First-principles data

DFT-HSE06 predicts that a neutral Sc-on-Ru antisite in Sc3RuAl2 [P4/mmm] (24-atom cell) has a density of states within about 0.4 eV of the Fermi level of 0.302 states/eV per atom. HISS predicts that Ge on the P site (Ge(P)) (6-fold site) in strontium hafnium phosphide SrHfP₂ [R3m, no. 160] (1 in every 14 substituted) has a density of states within about 0.4 eV of the Fermi level of 0.167 states/eV per atom. DFT-HSE06 predicts that the Nb-Cu compound NbCu₂ [P6₃/mmc, no. 194] has a density of states within about 0.4 eV of the Fermi level of 0.835 states/eV per atom. r2SCAN+SOC predicts that a neutral Zn-site vacancy (V(Zn)) in Mg-Rh-Zn compound Mg₂Rh₂Zn [P4/mbm, no. 127] (40-atom supercell) has a density of states within about 0.4 eV of the Fermi level of 0.575 states/eV per atom.